compound & symmetry & method & computed band gap [eV] \\
\hline
CaRh₃Zr₂ & P4/mmm, tetragonal & r²SCAN & 0.00 \\
Cr₄GeS₈ & F-43m, cubic & r²SCAN & 0.37 \\